| crystal | symmetry | system | theory | remark | result |
|---|---|---|---|---|---|
| c-Si | - | Co$_\text{i}$ diffusion, path: the lowest for long-range travel, charge +1 | DFT (r2SCAN) | - | activation energy for migration 0.63 eV |
| orthorhombic HfO$_{2}$ | Pca2$_{1}$, No. 29 | He$_\text{i}$ diffusion, path: the lowest for long-range travel along one line, charge 0 | hybrid DFT (HSE06) | not checked against measurements | activation energy for migration 1.44 eV |
| vanadium adatom on the aluminum-terminated (101) face of D022-type Al$_{3}$V | - | bulk-terminated, minimum-surface-energy termination | DFT (PBEsol) | the same calculation in r2SCAN missed its lab check on pure metals' adatoms; its lowest form is V on Al's site plus Al adatom; uses lower magnetic states in which it wasn't relaxed; this ideal face wouldn't be stable in equilibrium | migration barrier along [010] 1.38 eV; activation energy Q for [010] diffusion, formation plus migration, at exact stoichiometry and 300 °C 1.67 eV; saddle-point energy E$_{sp}$ for jumps parallel to [010], measured from the unreconstructed defect 0.66 eV |
| single Al vacancy at the mixed Al/Ni-terminated NiAl(211) surface (CsCl type) | - | unreconstructed surface | DFT (r2SCAN) | this method missed its lab check on pure metals' adatoms | migration barrier along [01-1] 1.31 eV; activation energy Q for [01-1] diffusion, formation plus migration, at exact stoichiometry and 300 °C 1.98 eV |